Computed values

- SrO-terminated tetragonal SrTiO3(001), initially bare, with 7.4 O per nm² each replaced by 2 F, in-plane supercell area: 1.21 nm2: rev-vdW-DF2//r²SCAN+rVV10 (remark: a rebuilt layer, which a real surface needn't reach) vacuum level shift relative to the unmodified surface, referenced to the electrostatic potential deep in the slab 2.72 eV